Computed values

| Crystal | Symmetry | Case | Theory | Energy relative to the unstrained cell [meV/atom] | Uniaxial stress, positive in tension [GPa] |
|---|---|---|---|---|---|
| Ga7AlTe2Se6 | P3m1 | -1% uniaxial strain along [1-100] | PET-MAD-S 1.6+D3(BJ) (machine-learned potential) | 0.667 | -0.843 |